Simulation summary

Within RPBE on rescaled PBEsol geometries, the (7 -1 1) surface of Pt (space group Fm-3m, #225) (unreconstructed, vicinal to (100)) (remark: not checked against measurements) is found to have an E_vac − EF of 5.4 eV.
RuTi(111) (space group Pm-3m, #221) (15.9 Å slab, relaxed in the 1×1 cell, cut between atomic planes 0.89 Å apart, with Ti outermost on one side and Ru on the other) was studied in r²SCAN (remark: r2SCAN probably overstates the clean faces' magnetism), where its E_vac − EF (on the side cut with Ti outermost) equals 3.4 eV and its E_vac − EF (on the side cut with Ru outermost) equals 4.2 eV.
Within GGA-PBEsol, Co(20-23) (space group P6_3/mmc, #194) (unreconstructed, terrace ending in a close pair of planes, vicinal to (10-11), lowest-energy edge termination in PBEsol, whose least coordinated atom is Co with 7 neighbours) (remark: not checked against measurements) is found to have an E_vac − EF of 4.8 eV. As measured, Co (phase not stated) has a work function of 5 eV (clean surface in vacuum).